Computed values

Formula & Space group & System & Method & Remark & Defect formation energy E^f for a mid-gap Fermi level [eV] \\
\hline
Tl3Cu3Ta2S8 & C2 & Eu on Cu's site, site 4c at 0.13 0.25 0.68, in the growth that favours it most & r²SCAN+rVV10 with HSE06 band edges & - & 1.85 \\
Cu6SnWSe8 & F-43m & N on Se's site, site 16e at 0.88 0.88 0.88, in the growth that favours it most & r²SCAN with HSE06 band edges & - & 2.02 \\
zincblende CdSe & F-43m, #216 & Cd-site Li, in the growth environment that most promotes this defect & r²SCAN+rVV10 with HSE06 band edges & - & 0.40 \\
orthorhombic BaLaAuTeSe$_{2}$ & Cmcm, #63 & La-site Zr, in the growth environment that most promotes this defect & r²SCAN+rVV10 with HSE06 band edges & further charges may be stable & 1.10 \\
tetragonal Zn$_{5}$TeSe$_{4}$ & I-4m2, #119 & Te-site N, in the growth environment that most promotes this defect & r²SCAN with HSE06 band edges & - & 1.47 \\
Ag2SnSe2S & Cmc21 & F on S's site, in the growth that favours it most & r²SCAN+rVV10 with HSE06 band edges & - & 1.19 \\
orthorhombic PbIBr & Pnma, #62 & Pb-site Tl, in the growth environment that most promotes this defect & r²SCAN+rVV10 with HSE06 band edges & - & 0.67 \\
zircon-type ScPO4 & I41/amd & Zr on Sc's site, in the growth that favours it most & r²SCAN with HSE06 band edges & - & -0.61 \\
La4Zr3O12 & P1 & O vacancy, site 1a at 0.66 0.49 0.18, in the growth that favours it most & r²SCAN with HSE06 band edges & - & -2.36 \\
skutterudite Co$_{2}$Ge$_{3}$S$_{3}$ & - & vacancy on the Co sublattice, 18f site at (0.0, 0.5, 0.76), most favorable growth conditions for the defect & r²SCAN with HSE06 band edges & further charges may be stable & 2.04 \\
monoclinic Ga$_{7}$BN$_{8}$ & Cm, #8 & Ga-site Si, 2a site at x = 0.52, y = 0, z = 0.0, growth conditions giving the lowest defect formation energy & r²SCAN with HSE06 band edges & - & -0.72 \\
monoclinic Zn$_{2}$TeS & Cm, #8 & Zn-site Pm, 2a site at x = 0.74, y = 0, z = 0.2, growth conditions giving the lowest defect formation energy & r²SCAN with HSE06 band edges & - & 1.15 \\